First-principles data

## Rb$_{2}$LiAsO$_{4}$ (space group Cmc2$_{1}$, #36)
r2SCAN results
strongest Raman mode frequency: 795 cm-1
Raman efficiency of the most intense line above 50 cm⁻¹: 26.1 10⁻⁹ per cm and steradian
total Raman scattering efficiency above 50 cm⁻¹ (excluding LO modes): 156.0 10⁻⁹ per cm and steradian
area fraction of the most intense Raman band among all bands above 50 cm⁻¹ (excluding longitudinal modes): 17 %
frequency of the highest optical mode at q = 0 neglecting LO–TO splitting: 862 cm-1

## Cs₂AgGaF₆ (space group P3̄m1, No. 164)
r²SCAN+rVV10 results
remark: with a line 98% as strong at 563 cm⁻¹
strongest Raman mode frequency: 523 cm-1

## SbSBr (space group Pnma, #62)
r²SCAN+D4 results
strongest Raman mode frequency: 121 cm-1
Raman efficiency of the most intense line above 50 cm⁻¹: 3432.5 10⁻⁹ per cm and steradian
total Raman scattering efficiency above 50 cm⁻¹ (excluding LO modes): 12827.8 10⁻⁹ per cm and steradian
area fraction of the most intense Raman band among all bands above 50 cm⁻¹ (excluding longitudinal modes): 27 %
frequency of the highest optical mode at q = 0 neglecting LO–TO splitting: 328 cm-1

## BiSF (space group Pnma, #62)
r²SCAN+rVV10 results
strongest Raman mode frequency: 60 cm-1
Raman efficiency of the most intense line above 50 cm⁻¹: 5594.0 10⁻⁹ per cm and steradian
total Raman scattering efficiency above 50 cm⁻¹ (excluding LO modes): 19015.1 10⁻⁹ per cm and steradian
area fraction of the most intense Raman band among all bands above 50 cm⁻¹ (excluding longitudinal modes): 29 %
frequency of the highest optical mode at q = 0 neglecting LO–TO splitting: 327 cm-1

## Ca6CBi2O (space group Fm-3m)
r²SCAN+rVV10 results
strongest Raman mode frequency: 75 cm-1
Raman efficiency of the most intense line above 50 cm⁻¹: 4143.2 10⁻⁹ per cm and steradian
total Raman scattering efficiency above 50 cm⁻¹ (excluding LO modes): 9914.3 10⁻⁹ per cm and steradian
area fraction of the most intense Raman band among all bands above 50 cm⁻¹ (excluding longitudinal modes): 42 %
frequency of the highest optical mode at q = 0 neglecting LO–TO splitting: 466 cm-1

## Rb$_{2}$Cu$_{2}$TiSe$_{4}$ (space group C222, #21)
r²SCAN+rVV10 results
strongest Raman mode frequency: 227 cm-1
Raman efficiency of the most intense line above 50 cm⁻¹: 1334.6 10⁻⁹ per cm and steradian
total Raman scattering efficiency above 50 cm⁻¹ (excluding LO modes): 2905.1 10⁻⁹ per cm and steradian
area fraction of the most intense Raman band among all bands above 50 cm⁻¹ (excluding longitudinal modes): 46 %
frequency of the highest optical mode at q = 0 neglecting LO–TO splitting: 349 cm-1

## RuSe$_{2}$ (space group Pnnm, #58)
r²SCAN+rVV10 results
strongest Raman mode frequency: 200 cm-1
Raman efficiency of the most intense line above 50 cm⁻¹: 18988.4 10⁻⁹ per cm and steradian
total Raman scattering efficiency above 50 cm⁻¹ (excluding LO modes): 25920.2 10⁻⁹ per cm and steradian
area fraction of the most intense Raman band among all bands above 50 cm⁻¹ (excluding longitudinal modes): 73 %
frequency of the highest optical mode at q = 0 neglecting LO–TO splitting: 286 cm-1

## SnICl (space group Pnma, #62)
r²SCAN+rVV10 results
strongest Raman mode frequency: 90 cm-1
Raman efficiency of the most intense line above 50 cm⁻¹: 2279.1 10⁻⁹ per cm and steradian
total Raman scattering efficiency above 50 cm⁻¹ (excluding LO modes): 7835.4 10⁻⁹ per cm and steradian
area fraction of the most intense Raman band among all bands above 50 cm⁻¹ (excluding longitudinal modes): 29 %
frequency of the highest optical mode at q = 0 neglecting LO–TO splitting: 223 cm-1

## Cs3SbOSe3 (space group Cmc21)
r²SCAN+rVV10 results
strongest Raman mode frequency: 218 cm-1
Raman efficiency of the most intense line above 50 cm⁻¹: 990.8 10⁻⁹ per cm and steradian
total Raman scattering efficiency above 50 cm⁻¹ (excluding LO modes): 2449.9 10⁻⁹ per cm and steradian
area of the dominant Raman line normalised to that of the whole spectrum: 40 %
frequency of the highest optical mode at q = 0 neglecting LO–TO splitting: 692 cm-1